Simulation summary

PBEsol gives B on the Hf site in monoclinic hafnium(IV) oxide (space group P21/c) (charge +3, B relaxed off the site, like an interstitial beside a vacancy) a distance r(B–O) to the nearest O (counting atoms neighbouring B or its initial position) of 1.40 Å, a B–O bond-stretching force constant (closest O atom among the neighbours of B and of its original site) of 19.0 eV/Å², a B–O distance for the 2nd nearest O atom among the neighbors of B and of its initial site of 1.43 Å, a longitudinal force constant between B and the 2nd nearest of the O atoms neighboring it or its starting site of 15.6 eV/Å², a B–O distance for the 3rd nearest O atom among the neighbors of B and of its initial site of 1.46 Å and a B–O stretching force constant for the 3rd nearest O among the neighbors of B and of its initial site of 11.6 eV/Å².